Calculated properties

- a-InGaZnO4 (low density, 5.53 g/cc), O atom (bonded to 2 In, 1 Ga and 1 Zn; 3.98 Å from the defect) at an O vacancy (charge +2; the missing O was bonded to 3 In and 1 Ga; nearest metals Ga at 2.1 Å, In at 2.4 Å, In at 2.4 Å, In at 2.6 Å and In at 3.1 Å): r²SCAN (remark: such values missed their lab check; a learned potential made the glass) oxygen-17 quadrupolar coupling C_Q 2.69 MHz, EFG tensor asymmetry 0.60